First-principles data

r2SCAN predicts that ScTa₂Fe₉ in R3̄m has an average Bader volume per Sc atom of 10.8 Å³, an average Bader volume per Ta atom of 15.7 Å³ and an average Bader volume per Fe atom of 13.3 Å³.
r2SCAN+rVV10 gives K8O3I2 in C2/m an average Bader volume per K atom of 23.6 Å³, an average Bader volume per O atom of 24.2 Å³ and an average Bader volume per I atom of 64.7 Å³.
r2SCAN predicts that Ba₈In₂Ga in C2/m has an average Bader volume per Ba atom of 39.1 Å³, an average Bader volume per In atom of 65.1 Å³ and an average Bader volume per Ga atom of 61.3 Å³.
r2SCAN gives NaYbAs2O7 in C2 an average Bader volume per Na atom of 8.9 Å³, an average Bader volume per Yb atom of 12.4 Å³, an average Bader volume per As atom of 7.7 Å³ and an average Bader volume per O atom of 16.8 Å³.
r2SCAN gives Zn₆InGa₁₂ in R3̄m an average Bader volume per Zn atom of 15.5 Å³, an average Bader volume per In atom of 25.1 Å³ and an average Bader volume per Ga atom of 18.6 Å³.
r2SCAN gives Ca₂ZnP in Amm2 an average Bader volume per Ca atom of 15.0 Å³, an average Bader volume per Zn atom of 29.7 Å³ and an average Bader volume per P atom of 33.8 Å³.
r2SCAN predicts that Ni₂IrZn in Pmm2 has an average Bader volume per Ni atom of 10.7 Å³, an average Bader volume per Ir atom of 16.3 Å³ and an average Bader volume per Zn atom of 10.7 Å³.
r2SCAN gives Cr₂CoNi₆ in Fmmm an average Bader volume per Cr atom of 10.0 Å³, an average Bader volume per Co atom of 11.1 Å³ and an average Bader volume per Ni atom of 11.3 Å³.
r2SCAN predicts that KNaLi2(SO4)2 in P212121 has an average Bader volume per K atom of 19.6 Å³, an average Bader volume per Na atom of 9.0 Å³, an average Bader volume per Li atom of 3.1 Å³, an average Bader volume per S atom of 3.5 Å³ and an average Bader volume per O atom of 17.0 Å³.
r2SCAN gives Eu₂Cu₅Al₅ in Pmmm an average Bader volume per Eu atom of 18.9 Å³, an average Bader volume per Cu atom of 18.7 Å³ and an average Bader volume per Al atom of 14.0 Å³.
r2SCAN+rVV10 predicts that Ba₂ErCl₇ in P2₁/c has an average Bader volume per Ba atom of 25.7 Å³, an average Bader volume per Er atom of 14.4 Å³ and an average Bader volume per Cl atom of 29.5 Å³.
r2SCAN gives Ca₇TiN₆ in Ibam an average Bader volume per Ca atom of 13.7 Å³, an average Bader volume per Ti atom of 8.7 Å³ and an average Bader volume per N atom of 20.8 Å³.